Task: estimate the rev-vdW-DF2 result for NiCl$_{2}$ (R$\bar{3}$m) (cell parameters taken from NiBr$_{2}$).
Answer: electron band mass 1.51 mₑ

Task: estimate the PBE+D3 result for K4PbCS (R3m).
Answer: electron band mass 1.86 mₑ

Task: estimate the DFT (PBE) result for ScIn$_{2}$AlO$_{6}$ (Cm) (+0.5% [100] uniaxial strain).
Answer: electron band mass 0.31 mₑ

Task: estimate the mBJ result for CuCrO2 (C2/m) (+0.5% biaxial strain in the (001) plane) (remark: doubtful: the k-points may have missed a band edge, or a crossing of bands).
Answer: electron band mass 2.36 mₑ

Task: estimate the DFT (PBEsol) result for Ga$_{3}$AlAs$_{4}$ (R3m) (+3% [1$\bar{1}$00] uniaxial strain).
Answer: electron band mass 0.03 mₑ

Q: What does DFT (PBE) give for Ca$_{2}$SbI (P3m1)?
A: The electron band mass is 0.68 mₑ.

Q: What does DFT (PBE) give for Ca$_{4}$ZnO$_{5}$ (I4/mmm) (+1.6% [001] uniaxial strain)?
A: The electron band mass is 0.45 mₑ.

Task: estimate the PBE+D3 result for InGaS$_{2}$ (R3m).
Answer: electron band mass 0.16 mₑ

Task: estimate the revPBE result for NaAgClI (P4/mmm).
Answer: electron band mass 0.37 mₑ

Q: What does DFT-LDA give for Zn$_{2}$CdSe$_{3}$ (Cmc2$_{1}$) (cell parameters taken from Zn$_{2}$CdS$_{3}$)?
A: The electron band mass is 0.10 mₑ.

Task: estimate the DFT-LDA result for TiSiC$_{2}$ (P3m1).
Answer: electron band mass 0.45 mₑ

Task: estimate the revPBE result for HfZr$_{3}$O$_{8}$ (P$\bar{4}$m2) ((001) in-plane biaxial strain of +1.6%).
Answer: electron band mass 0.85 mₑ

Q: What does PW91 give for Ga$_{2}$AlN$_{3}$ (P3m1) (P = 3 GPa)?
A: The electron band mass is 0.24 mₑ.

Task: estimate the rSCAN result for Ga$_{3}$AlP$_{4}$ (P3m1) (uniaxially strained by +2% along [0001], zero transverse strain).
Answer: electron band mass 0.30 mₑ

Task: estimate the DFT (PBEsol) result for AgNaCl$_{2}$ (R$\bar{3}$m).
Answer: electron band mass 0.34 mₑ

Q: What does DFT (PBEsol) give for SiGe (P2$_{1}$/m) (+2% biaxial strain parallel to (001), zero out-of-plane strain)?
A: The electron band mass is 0.14 mₑ.

Task: estimate the r2SCAN meta-GGA result for BP (P$\bar{6}$m2) ((0001) in-plane biaxial strain of -2%).
Answer: electron band mass 0.33 mₑ
In experiments on unstrained BP (zincblende, F-43m), the electron mass is 0.67 m_e (300 K).

Q: What does r2SCAN+D3(BJ) give for BiSbSe$_{3}$ (R3m)?
A: The electron band mass is 0.14 mₑ.

Q: What does GFN1-xTB (tight binding) give for ZrS2 (P21/c) (+1.2% biaxial strain in the (001) plane) (remark: doubtful)?
A: The electron band mass is 2.93 mₑ.

Task: estimate the r2SCAN meta-GGA result for AuSbS$_{2}$ (R3m) (remark: doubtful: the gap is so narrow that the bands may be inverted).
Answer: electron band mass 0.07 mₑ

Task: estimate the DFT (PBE) result for MgInAlO$_{4}$ (R3m).
Answer: electron band mass 0.30 mₑ

Task: estimate the r2SCAN meta-GGA result for Mg$_{4}$SnO$_{5}$ (R$\bar{3}$m).
Answer: electron band mass 0.68 mₑ

Task: estimate the r2SCAN meta-GGA result for LuGa$_{2}$AlO$_{6}$ (R3).
Answer: electron band mass 0.34 mₑ

Task: estimate the PW91 result for LiBS$_{2}$ (R3m) (P = 6 GPa).
Answer: electron band mass 0.44 mₑ